First-principles data

Crystal & Symmetry & Functional & Remark & Specific surface energy [J/m2] \\
\hline
IrO6Sr2Ta (100) & C2/m & r2SCAN & may be polar & 1.47 \\